[r²SCAN] tetragonal GeO8SiZr2 in #119: calculated smallest direct gap = 5.447 eV